crystal & space group & case & method & result \\
\hline
TiSiN2O & Cc & - & PBEsol & static ε$_r$ 9 \\
NaScPd$_2$ & P4/mmm & - & PBE & calculated VBM–CBM gap 0.0 eV \\
ordered Ga$_{0.6}$Al$_{0.4}$As$_{0.2}$Sb$_{0.8}$ & Cm & (010) surface plane, 6.4 Å thick layer & PBEsol & surface energy γ 0.6 J/m2 \\
ordered In$_{0.6}$Al$_{0.4}$As$_{0.4}$Sb$_{0.6}$ & Imm2 & (100) surface plane, 8.9 Å thick layer & PET-MAD-S 1.6 (machine-learned potential) & surface energy γ 0.5 J/m2 \\